DFT results

A two-dimensional structure of monoclinic MoS2Se2W (C2/m, No. 12) (3-layer slab) was studied in vdW-DF3-opt2 (remark: doubtful), where its E_vac − E_VBM equals 4.92 eV.
Within HSE06+D3, a two-dimensional structure of monoclinic Mo2S5Se3Sn2 (Cm, No. 8) (2-layer slab) (remark: doubtful) is found to have an E_vac − E_VBM of 5.60 eV.
The (100) surface of IrSiTe (P21/c) (11.5 Å film) was studied in HSEsol, where its E_vac − E_VBM equals 5.48 eV.
Within HISS+SOC, the (010) face of monoclinic O2Zr (C2/m, No. 12) (11.8 Å slab) is found to have an E_vac − E_VBM of 8.16 eV.
Within HISS, the (11-20) face of rhombohedral Ge4SSe4Sn (R3m, No. 160) (5.9 Å slab) is found to have an E_vac − E_VBM of 5.49 eV.
Within HSE12+SOC, the (10-10) face of trigonal Ba2F6Mg (P-3m1, No. 164) (19.9 Å slab) is found to have an E_vac − E_VBM of 7.70 eV.
Within r2SCAN meta-GGA, the (001) surface of TlHgCl3 (Pnma) (13.9 Å film) is found to have an E_vac − E_VBM of 6.74 eV.
The (100) face of ST12 Ge (14.8 Å film with H-terminated surfaces) was studied in optB88-vdW, where its E_vac − E_VBM equals 5.02 eV.
The (100) surface of AlSb (P42/mnm) (11.2 Å film) was studied in HISS+SOC, where its E_vac − E_VBM equals 5.37 eV. When AlSb (phase not stated) is measured, the ionisation energy is 5.22 eV (photothreshold).
The (001) face of monoclinic Ag2O3S (P21/c, No. 14) (9.4 Å slab) was studied in HSE12, where its E_vac − E_VBM equals 6.94 eV.
The (100) face of tetragonal CaCu2GeS4 (I-42m, No. 121) (5.8 Å slab) was studied in HSE06 hybrid DFT, where its E_vac − E_VBM equals 5.69 eV.
Within GGA-PBEsol, the (100) face of monoclinic Ga2In2S3Se3 (C2, No. 5) (19.0 Å slab) is found to have an E_vac − E_VBM of 5.80 eV.
A slab model of the (11-20) surface of CuIrS2 (with a thickness of about 14 Å, orientation given in the ordered crystal's own axes) was studied in r2SCAN meta-GGA, where its E_vac − E_VBM equals 5.35 eV.
Within r2SCAN meta-GGA, the (010) face of monoclinic Br2CaH2O2Pb (Cm, No. 8) (9.7 Å slab) is found to have an E_vac − E_VBM of 5.97 eV.
The (001) face of monoclinic Cl2I4Rb2Zr (C2/m, No. 12) (19.2 Å slab) was studied in MS0, where its E_vac − E_VBM equals 5.80 eV.
Within r²SCAN+D3(BJ), a two-dimensional structure of monoclinic Mo2S3Se3Ti (Cm, No. 8) (1-layer-thick film) (remark: doubtful) is found to have an E_vac − E_VBM of 6.05 eV.
The (110) face of orthorhombic AgBi3Br2O4 (Amm2, No. 38) (5.9 Å slab) was studied in HSE06 hybrid DFT, where its E_vac − E_VBM equals 5.82 eV.
A two-dimensional structure of triclinic ClHgTe (P-1, No. 2) (2-layer slab) was studied in HSE06+D3, where its E_vac − E_VBM equals 5.81 eV.
A two-dimensional structure of F8HfSn2 was studied in vdW-DF-C09, where its E_vac − E_VBM equals 6.53 eV.
The (11-20) face of rhombohedral KS2Tb (R-3m, No. 166) (8.0 Å slab) was studied in GGA-PBEsol, where its E_vac − E_VBM equals 3.56 eV.
Within mBEEF, the (001) face of monoclinic NiO6V2 (C2/c, No. 15) (5.3 Å slab) is found to have an E_vac − E_VBM of 8.62 eV.
Within rVV10, a two-dimensional structure of monoclinic HfSe3TeZr (C2/m, No. 12) (2-layer slab) (remark: doubtful: the cells may differ in a second way, such as a distortion that only some of them made, so their differences needn't come from the stated change) is found to have an E_vac − E_VBM of 5.34 eV.
A two-dimensional structure of orthorhombic Br2FY (Immm, No. 71) (1-layer-thick film) was studied in rev-vdW-DF2, where its E_vac − E_VBM equals 7.56 eV.
Within HISS, the (001) face of orthorhombic GaH2K (Cmcm, No. 63) (18.0 Å slab) is found to have an E_vac − E_VBM of 2.80 eV.